Calculated properties

Task: estimate the r²SCAN result for a dilute Mn solute in L10 NiCu (remark: it replaces Cu).
Answer: enthalpy of solution at saturation 0.03 eV, volume change 2.2 Å³ per solute atom and solute magnetic moment 3.5 μB

Task: estimate the r²SCAN result for a dilute Al solute in half-Heusler ZrNiBi (remark: it replaces Bi).
Answer: enthalpy of solution at saturation -0.93 eV and volume change -8.9 Å³ per solute atom

Task: estimate the r²SCAN result for the dilute O_N defect in TiNbN2 (P4/mmm, #123).
Answer: enthalpy of solution at saturation 0.34 eV and volume change 1.4 Å³ per solute atom

Task: estimate the r²SCAN result for a dilute Si solute in TiB (Pnma, #62) (remark: it replaces B).
Answer: enthalpy of solution at saturation 1.18 eV and volume change 8.2 Å³ per solute atom

Task: estimate the r²SCAN result for a dilute P solute in EuZn2Ge2 (P4/nmm, #129) (remark: it replaces Ge).
Answer: enthalpy of solution at saturation 0.58 eV and volume change -2.6 Å³ per solute atom

Task: estimate the r²SCAN result for a dilute Ga solute in Cr5Ge3 (I4/mcm) (remark: it replaces Ge).
Answer: enthalpy of solution at saturation -0.03 eV and volume change -1.1 Å³ per solute atom

Q: What does r²SCAN give for a dilute Si solute in TbRhZn (Pnma, #62) (remark: it replaces Zn)?
A: The enthalpy of solution at saturation is 0.36 eV and the volume change is -1.0 Å³ per solute atom.

Task: estimate the r²SCAN result for a dilute Rh solute in L12 Ni3Pt (Pm-3m) (remark: it replaces Pt).
Answer: enthalpy of solution at saturation -0.03 eV, volume change -0.5 Å³ per solute atom and solute magnetic moment 0.9 μB

Task: estimate the r²SCAN result for a dilute S solute in Ba2ZrRuO6 (Fm-3m, #225) (remark: it replaces Zr).
Answer: enthalpy of solution at saturation 3.52 eV and volume change 7.6 Å³ per solute atom

Task: estimate the r²SCAN result for a dilute La solute in Ti5Si3 (P63/mcm) (remark: it replaces Ti).
Answer: enthalpy of solution at saturation 2.28 eV and volume change 16.0 Å³ per solute atom

Task: estimate the r²SCAN result for a dilute Sb solute in Ti4ON3 (Pm-3m, #221) (remark: it replaces Ti).
Answer: enthalpy of solution at saturation 7.35 eV and volume change 8.7 Å³ per solute atom

Q: What does r²SCAN give for a dilute Ga solute in α-WC (remark: it replaces W)?
A: The enthalpy of solution at saturation is 4.45 eV and the volume change is 0.7 Å³ per solute atom.

Q: What does r²SCAN give for a dilute Al solute in PbOsO3 (Fd-3m, #227) (remark: it replaces Os)?
A: The enthalpy of solution at saturation is -0.13 eV and the volume change is -3.9 Å³ per solute atom.

Task: estimate the r²SCAN result for a dilute Si solute in SrNi2P2 (I4/mmm, #139) (remark: it replaces P).
Answer: enthalpy of solution at saturation 1.22 eV and volume change 1.5 Å³ per solute atom

Q: What does r²SCAN give for a dilute Cr solute in VNiP (Pnma, #62) (remark: it replaces V)?
A: The enthalpy of solution at saturation is 0.08 eV, the volume change is 0.6 Å³ per solute atom and the solute magnetic moment is 2.8 μB.

Task: estimate the r²SCAN result for a dilute Co solute in Y3Cu4Ge4 (Immm, #71) (remark: it replaces Cu).
Answer: enthalpy of solution at saturation 0.23 eV, volume change -0.7 Å³ per solute atom and solute magnetic moment 1.7 μB

Q: What does r²SCAN give for a dilute Bi solute in D03 Ta3W (remark: it replaces W)?
A: The enthalpy of solution at saturation is 0.99 eV and the volume change is 8.3 Å³ per solute atom.

Q: What does r²SCAN give for a dilute Si solute in Fe7Al (I4/mmm, #139) (remark: it replaces Al)?
A: The enthalpy of solution at saturation is 0.06 eV, the volume change is -2.5 Å³ per solute atom and the solute magnetic moment is -0.1 μB.

Q: What does r²SCAN give for a dilute Al solute in L10 MnGa (P4/mmm) (remark: it replaces Ga)?
A: The enthalpy of solution at saturation is 0.00 eV and the volume change is -0.5 Å³ per solute atom.

Q: What does r²SCAN give for a dilute Au solute in ZrAl3-type MnPd3 (remark: it replaces Pd)?
A: The enthalpy of solution at saturation is 0.02 eV and the volume change is 2.6 Å³ per solute atom.

Q: What does r²SCAN give for the dilute C_N defect in ordered Hf0.5Ti0.5N (P4/mmm, #123)?
A: The enthalpy of solution at saturation is 0.01 eV and the volume change is 1.5 Å³ per solute atom.

Q: What does r²SCAN give for a dilute Al solute in YB4 (P4/mbm, #127) (remark: it replaces Y)?
A: The enthalpy of solution at saturation is 2.01 eV and the volume change is -0.4 Å³ per solute atom.

Q: What does r²SCAN give for a dilute Mn solute in cubic Laves phase TaCo2 (remark: it replaces Ta)?
A: The enthalpy of solution at saturation is 0.08 eV, the volume change is -3.1 Å³ per solute atom and the solute magnetic moment is 3.7 μB.

Q: What does r²SCAN give for a dilute Te solute in full-Heusler Co2MnSi (remark: it replaces Si)?
A: The enthalpy of solution at saturation is 1.75 eV and the volume change is 10.8 Å³ per solute atom.